Calculated properties

LiAl₃, (100) slab, about 10 Å thick, with Mg for the outermost Al by DFT (LDA) => calculated band gap 0.00 eV
MgHg₂ in I4/mmm, #139 by PBE+D3(BJ) (remark: doubtful: it includes the strain energy of another functional's geometry) => formation energy -0.18 eV/atom; vs experimental value: formation enthalpy = -60.5 kJ/mol (298 K, Knudsen effusion mass spectrometry)
NbMoS₄ in Cm, #8 by r2SCAN+rVV10 => density of states within about 0.2 eV of the Fermi level 0.453 states/eV per atom
CrGaO₃ in R3c, #161 by MACE-MPA-0 (machine-learned potential) => shear modulus (Hill average) 86.14 GPa, Young's modulus (Hill average) 226.7 GPa, elastic constant C11 352.4 GPa, elastic constant C12 170.7 GPa, elastic constant C13 133.8 GPa, elastic constant C33 283.5 GPa
CaPbHfTiO₆ in I4̄, #82 by SevenNet-l3i5+D3(BJ) (machine-learned potential) => volume 12.5 Å³/atom
orthorhombic InS(010) slab, 10.7 Å film by DFT-HSE06 (remark: doubtful: the k-mesh, or the interpolation on it, may be too coarse) => work function 4.23 eV
W₄S₃Se₃Te₂ in P3m1, #156, Bi substituting for Te (BiTe) (site 1 of 2), 1 in 6 by r2SCAN+D3(BJ) (remark: doubtful: the moment doesn't fit the electron count, so bands are partly filled on this k-mesh) => net spin moment of the cell 0.598 μB, largest spin moment on one atom 0.091 μB
Sn3SiGe2 in Imm2 by DFT-PBEsol => volume 27.9 Å³/atom
WMoS₂Se₂ in Pm, #6, two-dimensional structure, 3 layers by HSE06@PBE (remark: doubtful: the step to a band edge, which was taken from another method's bands, may not hold here) => ionization energy 5.94 eV
NiFe(112̄0) slab in P6̄m2, #187, 4.9 Å film by DFT-PBEsol => work function 4.38 eV
Ti₃CN₂ in P3̄m1, #164 by DFT-PBE => lowest optical phonon at the zone centre (negative if imaginary) 168.0 cm⁻¹
GaAlN₂ in R3̄m, #166, C substituting for N (CN), 12.5% C by PBE+D3 (remark: doubtful) => net spin moment of the cell 0.175 μB, largest spin moment on one atom 0.027 μB